Calculated properties

At the Boltzmann equation in the hybrid HSE06 level, monoclinic strontium zinc tungstate (space group P2_1/c) (temperature: 300) shows an average κ_L at 300 K (HSE06, BTE) of 2.68 W/m·K, a lattice thermal conductivity along the least conductive direction at 300 K (BTE, HSE06) of 2.46 W/m·K, an anisotropy factor κ_lat(max)/κ_lat(min) at T = 300 K from the BTE with the HSE06 hybrid functional of 1.17, an average phonon linewidth-to-frequency ratio at 300 K from the Boltzmann transport equation with HSE06 of 3.61 % and a fractional contribution of the wave-like channel to κ_ph at T = 300 K (BTE, HSE06 force constants) of 19.17 %.
At the strained cells' stresses (r2SCAN) level, Cd2Sn2AsP3 (space group C2) shows a longitudinal elastic modulus (AMSET input) of 102 GPa.